DFT results

S substituting for C at the Si-core vacancy-type Frank partial dislocation in hexagonal silicon carbide (space group P63mc) (4H polytype, Burgers vector 1/4[0001], line along ⟨11-20⟩, fault plane (0001), lowest core structure found, one defect per 12.3 Å of line) was studied in DFT-r2SCAN (remark: this method missed its lab check in Si), where its defect–dislocation binding energy for q = +2, positive for attraction equals 1.79 eV, its defect–dislocation binding energy for q = +1, positive for attraction equals 2.40 eV and its defect–dislocation binding energy for q = 0, positive for attraction equals 3.65 eV.